Calculated properties

[HSE06] GdPdBi, (110)-oriented film, ≈12 Å thick, Gd → La substitution at the outermost Gd sites: theoretical band gap = 0.0 eV
[HSEsol] Cu2CdTiSe2Te2 (space group Fmm2, #42): theoretical band gap = 1.0 eV